{"compound": "tetragonal SrCa4Cu2N4", "space_group": "P4/ncc", "method": "r2SCAN meta-GGA", "rate of change of the band gap with pressure [meV/GPa]": -5.2, "theoretical change in band gap per unit volumetric strain [eV]": 0.37, "theoretical direct band gap deformation potential ∂E_g,dir/∂ln V [eV]": 0.13, "bulk modulus (K) [GPa]": 71.5}
{"compound": "K2InMoF6", "space_group": "Pmmn", "method": "r2SCAN+U", "E_above_hull [meV per atom]": 82, "ρ_calc [g/cm³]": 3.31}